{"compound": "HfO2 in the antipolar Pbca structure, dual-substituted on the cation sublattice with 6.25% La and 6.25% Ta", "system": "stress-free, Hf28La2Ta2O64 SQS supercell, one configuration", "method": "HSE06 on r2SCAN+rVV10 geometries", "remark": "not checked against measurements", "computed E_gap (counting any defect levels) [eV]": 5.23}
{"compound": "wurtzite Al0.67Sc0.33N co-doped with Ca (2.08% of cation sites) and Hf (2.08% of cation sites)", "system": "0 GPa, one Al30Sc16HfCaN48 quasirandom supercell, lowest of the unconstrained ferroelectric switching paths found, 48 formula units", "method": "HSE06 on r2SCAN+rVV10 geometries", "computed E_gap (at the transition state) [eV]": 2.74}
{"compound": "tetragonal (P42/nmc) Hf0.5Zr0.5O2 with La on 6.25% of the cation sites and compensating vacancies on 1.56% of the O sites", "system": "clamped to the polar phase's (001) plane at -1% biaxial strain, in its own lowest orientation, one quasi-random Hf15Zr15La2O63 cell", "method": "HSE06 on r2SCAN+rVV10 geometries", "remark": "not checked against measurements", "computed E_gap (counting any defect levels) [eV]": 5.56}
{"compound": "t-phase ZrO2 (P42/nmc) with 3.12% Ba (cation-site basis) and 1.56% compensating O vacancies (O-site basis)", "system": "epitaxially strained to the (001) plane of the polar phase at -3% biaxial strain, in its own lowest-energy orientation, single Zr31BaO63 SQS", "method": "HSE06 on r2SCAN+rVV10 geometries", "remark": "not checked against measurements", "computed E_gap (counting any defect levels) [eV]": 5.55}
{"compound": "polar orthorhombic (Pca21) ZrO2 with Ni on 9.38% of the cation sites and compensating vacancies on 4.69% of the O sites", "system": "stress-free, one quasi-random Zr29Ni3O61 cell, uniform polarization reversal through the tetragonal structure", "method": "HSE06 on r2SCAN+rVV10 geometries", "computed E_gap (at the transition state) [eV]": 4.40}
{"compound": "ZrO2:Sc,Ta (12.5 and 12.5 cat%, respectively) in the monoclinic P21/c phase", "system": "stress-free, Zr24Sc4Ta4O64 SQS supercell, one configuration", "method": "HSE06 on r2SCAN+rVV10 geometries", "remark": "not checked against measurements", "computed E_gap (counting any defect levels) [eV]": 4.92}
{"compound": "wurtzite-structure AlN with 4.17% of its cation sites occupied by In", "system": "0 GPa, one Al46In2N48 quasirandom supercell, lowest of the unconstrained ferroelectric switching paths found, 48 formula units", "method": "HSE06 on r2SCAN+rVV10 geometries", "computed E_gap (at the transition state) [eV]": 4.73}
{"compound": "polar orthorhombic (Pca21) Hf0.5Zr0.5O2 with Ge on 6.25% of the cation sites", "system": "(001)-oriented film at -3% epitaxial strain, biaxial, one Hf15Zr15Ge2O64 special quasirandom structure, uniform switching through the t-phase", "method": "HSE06 on r2SCAN+rVV10 geometries", "computed E_gap (at the transition state) [eV]": 5.60}
{"compound": "α-PbO2 phase of TiO2 with 2 Y substituting for Ti and 2 F for O per 8-formula-unit cell", "system": "lowest arrangement found, stress-free, space group Cc", "method": "HSE06 on r2SCAN+rVV10 geometries", "remark": "not checked against measurements; the α-PbO2-type cell is partly reconstructed; the α-PbO2-type cell's phonons weren't tested", "computed E_gap [eV]": 4.64}
{"compound": "polar orthorhombic (Pca21) Hf0.5Zr0.5O2 with Gd on 6.25% of the cation sites, Ti on 3.12% of the cation sites and compensating vacancies on 1.56% of the O sites", "system": "stress-free, one quasi-random Zr15Hf14Gd2TiO63 cell", "method": "HSE06 on r2SCAN+rVV10 geometries", "remark": "not checked against measurements; 4f levels left out", "computed E_gap (counting any defect levels) [eV]": 4.38}
{"compound": "NaCl-type MgO with 8 Sr substituted for Mg per 16 formula units", "system": "one SQS supercell relaxed to zero stress, P1 symmetry", "method": "r2SCAN+rVV10", "remark": "not checked against measurements", "computed E_gap [eV]": 3.38}
{"compound": "tetragonal P42/nmc phase of ZrO2 with Ca on 3.12% of the cation sublattice, 1.56% of O sites vacant for charge compensation and a further 1.56% vacant without compensation", "system": "stress-free, Zr31CaO62 SQS supercell, one configuration", "method": "HSE06 on r2SCAN+rVV10 geometries", "remark": "not checked against measurements", "computed E_gap (counting any defect levels) [eV]": 2.14}
{"compound": "polar orthorhombic (Pca21) HfO2 with Be on 9.38% of the cation sites and compensating vacancies on 4.69% of the O sites", "system": "stress-free, one quasi-random Hf29Be3O61 cell", "method": "HSE06 on r2SCAN+rVV10 geometries", "remark": "not checked against measurements; the polar phase is strongly distorted; a more distorted form of the stress-free polar phase is lower", "computed E_gap (counting any defect levels) [eV]": 5.73}
{"compound": "perovskite-structured CaZrO3", "system": "biaxially strained (110) film, ε = -2%, Pnma structure", "method": "HSE06 on r2SCAN+rVV10 geometries", "remark": "not checked against measurements", "computed E_gap [eV]": 5.66}
{"compound": "(La, Si)-codoped Hf0.5Zr0.5O2 in the antipolar Pbca structure (12.5% and 6.25% cation substitution, respectively, with compensating vacancies at 3.12% of O sites)", "system": "stress-free, Hf13Zr13La4Si2O62 SQS supercell, one configuration", "method": "HSE06 on r2SCAN+rVV10 geometries", "remark": "not checked against measurements", "computed E_gap (counting any defect levels) [eV]": 5.37}
{"compound": "wurtzite-structure Al0.67Sc0.33N with 16.7% of its cation sites occupied by B", "system": "(0001) film, -2% epitaxial strain, one Al24Sc16B8N48 SQS supercell", "method": "HSE06 on r2SCAN+rVV10 geometries", "remark": "this method missed its lab check", "computed E_gap (counting any defect levels) [eV]": 3.38}